Simulation summary

Calculations on a neutral Al-site vacancy (site 2 of 4) in tetragonal TiAg₂Al₉ (P4/mmm) (48 atoms/cell) with DFT-r2SCAN yield a mean density of states in a window of roughly ±0.4 eV centred on E_F of 0.400 states/eV per atom.
With DFT-PBEsol, we obtain for Ru2IrRhCo (C2/c) a mean density of states in a window of roughly ±0.4 eV centred on E_F of 1.115 states/eV per atom, a near-E_F spin polarization of -2.00 %, a maximum local spin moment of 0.852 μB and a formation energy referenced to the Immm phases of Ru₂Rh₂Co and Ru₂Ir₂Co of -4.127 meV atom⁻¹.
With DFT-r2SCAN, we obtain for a neutral Mn-site vacancy in cubic CeCr₄Mn₃O₁₂ (Im3̄) (40 atoms/cell) (remark: not the ground state) a mean density of states in a window of roughly ±0.4 eV centred on E_F of 0.292 states/eV per atom, a near-E_F spin polarization of 97.10 %, a net spin magnetisation per cell of 43 μB and a maximum local spin moment of 3.872 μB.
Calculations on alpha-ZrSi (Pnma) with MS-PBEl yield a mean density of states in a window of roughly ±0.4 eV centred on E_F of 0.300 states/eV per atom.